According to PBEsol on rescaled r2SCAN geometries, the substitutional-interstitial Si-O pair (Si on the Ru site) in Ru (P63/mmc, hexagonal) (96-site supercell, 3.19 Å apart, sharing 2 host neighbours, O beside 4 Ru) (remark: not checked against measurements; may not be converged with the k-mesh) has a binding energy (positive for attraction) of -0.025 eV.